DFT results

Au2Ge (P63/mmc); PET-OMAD-S (machine-learned potential); V/N: 17.5 Å³ per atom
SrZn2PAs (P4mm); PET-OMAD-S (machine-learned potential); V/N: 23.4 Å³ per atom